DFT results

## CsB3O5 in Fdd2
DFT-r2SCAN results
density ρ: 3.12 g/cm^3
decomposition energy ΔE_d (compound minus competing phases): 34 meV/atom
crystal binding energy relative to isolated atoms: 6.28 eV atom⁻¹
experimental value: CsB3O5 (P212121): density 3.357 g/cm³ (single crystal)

## tetragonal Ti2K2Sb2O in I4/mmm, double counting: fixed, kelvin: 600
PBEsol+DMFT at 600 K with a fixed double counting results
relative DMFT spectral weight of the magnetic ions at the poorer gap edge (taken as 0 for no gap or a gap set by a wide band): 0.0 %

## Cs9Ni8O17 in Cm
r2SCAN+U results
density ρ: 4.18 g/cm^3
decomposition energy ΔE_d (compound minus competing phases): 17 meV/atom

## tetragonal Ti2LiSi2 in P4/mbm
DFT-r2SCAN results
calculated E_gap: 0.00 eV